At the HSE06 on r²SCAN geometries level, a Zn atom (bonded to 4 O; 2.98 Å from the defect) at interstitial H (charge -1; as H on metal; nearest metals Ga at 1.6 Å, Zn at 2.1 Å, Ga at 2.9 Å, Zn at 3.0 Å and Zn at 3.3 Å) in amorphous ternary oxide containing gallium and zinc in a mole ratio of 1 to 1 (remark: such values missed their lab check; a learned potential made the glass; usually not the lowest form at this charge) shows a QCC C_Q for Zn-67 of 16.8 MHz.
At the HSE06 on r²SCAN geometries level, Sb on As's site at the Ga core of the Lomer edge dislocation in GaAs [F-43m] (Burgers vector 1/2⟨110⟩, line along ⟨110⟩, glide plane (001), core structure: 5/7 ring, one defect per 16.0 Å of line) (remark: the same calculation in r2SCAN missed its lab check in Si; the crystal between the cell's cores is strongly sheared) shows a binding energy to the dislocation in charge state 0 (positive = attractive) of 0.75 eV.